[r²SCAN] AlNi₆Sc₂ [P-3m1]: absorptive part of the interband relative permittivity at 3 eV = 11, absorptive part of the interband relative permittivity at 5 eV = 6.4
[r2SCAN+U] F₆FeHHg [P1]: closest H–F contact distance = 1.04 angstrom, closest Fe–F contact distance = 1.87 angstrom, closest Hg–F contact distance = 2.22 angstrom
[r2SCAN+rVV10] ITl [Fm-3m]: density of states effective mass for electrons = 0.77 mₑ, 300 K effective density of conduction-band states NC = 1.7e+19 cm⁻³, gap to the next-higher conduction band = 1.28 eV, mh = 0.39 mₑ, hole DOS mass mdh = 0.98 mₑ, effective density of states in the valence band at 300 K = 2.4e+19 cm⁻³
[r²SCAN] CCePRu₂ [Cmcm]: barycentre of the filled part of the C 2p band referenced to the Fermi energy = -4.41 eV, P 3p electron count per atom (filled states) = 3.4, barycentre of the filled part of the P 3p band referenced to the Fermi energy = -4.94 eV
[r²SCAN] ZrNiIr2 [P4/mmm]: unscreened Drude plasma energy = 5.35 eV, lowest bare plasma energy over all polarisations = 4.64 eV, lowest plasmon excitation energy = 14.03 eV, solar absorptance at zero transmittance = 40 %, fraction of daylight transmitted by a 10-nm-thick film = 15 %, hyperbolic window width = 0.00 eV
[r²SCAN] FMo₂O₇Sc [P2/c]: modulus of elasticity in shear = 53.0 GPa, Young's modulus = 138 GPa, Poisson's ratio (μ) = 0.30, theoretical density = 4.25 g/cm^3, hydrostatic bulk modulus = 112 GPa, universal anisotropy = 0.89
[r²SCAN] F₁₁Os₂Sr [I4/mcm]: average QTAIM atomic volume of Sr = 17.1 Å3, average QTAIM atomic volume of Os = 11.1 Å3, average QTAIM atomic volume of F = 14.7 Å3
[r²SCAN] ordered Mg₀.₅Zn₀.₅S [R3m]: volume per atom = 21.1 Å3/atom
[r²SCAN] CsNaO₃Ti [Cmcm]: size of the Na NMR quadrupolar coupling CQ = 2.63 MHz, highest nuclear quadrupole resonance frequency of sodium = 1.40 MHz, principal component of the electric field gradient at the titanium site = -2.22 ×10²¹ V/m², EFG asymmetry (Ti) = 0.96, size of the Ti NMR quadrupolar coupling CQ = 13.2 MHz, highest nuclear quadrupole resonance frequency of titanium = 2.56 MHz
[r²SCAN] Ni₁₂P₇Sc₂ [P-6]: single-crystal elastic constant C11 = 309 GPa, single-crystal elastic constant C12 = 156 GPa, single-crystal elastic constant C13 = 137 GPa, single-crystal elastic constant C33 = 279 GPa, single-crystal elastic constant C44 = 69.9 GPa
[r²SCAN] CLa₂MgSb [P4/mmm]: size of the Sb NMR quadrupolar coupling CQ = 167 MHz, highest nuclear quadrupole resonance frequency of antimony = 50.0 MHz
[r2SCAN+U shifted to the HSE06 gap] GeLi₄MnO₆ [C2]: refractive index along c* at a wavelength of 589 nm = 1.99, index of refraction at 589 nm for light polarized almost perpendicular to the ac-plane = 2.10, refractive index for 589 nm light polarised at an angle of 6° to the a-axis = 2.11